[PBEsol] CoSi2 (Fm-3m), one excess Sn atom, having taken the site of one Si, which it pushed off (remark: not checked against measurements; a lower pair with a displaced host atom isn't counted): formation energy above that of the most favorable Sn site, at the Co-rich extreme where the formation energy of a native defect falls to zero = 1.55 eV, formation energy above that of the most favorable Sn site, at the Si-rich extreme where the formation energy of a native defect falls to zero = 1.12 eV, formation energy relative to the most stable Sn site, at the midpoint of the chemical potential range = 1.34 eV